DFT results

[r2SCAN] tetragonal FeLaAsO, at 300 K: lattice thermal conductivity within one 100 nm grain (a) = 9.3 W/(m K), lattice thermal conductivity within one 100 nm grain (b) = 9.3 W/(m K), lattice thermal conductivity within one 100 nm grain (c) = 2.9 W/(m K)